Simulation summary

compound	system	method	remark	phonon thermal conductivity degradation (T = 300 K) [%]	excess thermal resistivity at 300 K [m K/kW]
indium arsenide	phosphorus on the indium site, charge state +2, free-carrier scattering neglected, defect concentration 1 × 10²⁰ cm⁻³	PBEsol (partly with r2SCAN force constants) + T-matrix and Boltzmann transport	the same calculation in r2SCAN missed its lab check on dopants that give free carriers; the defect's scattering is probably a little low; the host's gap nearly or wholly closes in this functional	32	23